Computed values

Pt2Si [I4/mmm] (+3.6% biaxial strain in the (110) plane) was studied in PBEsol (remark: without LO-TO splitting), where its maximum zone-center phonon frequency (no LO-TO splitting) equals 300 cm^-1.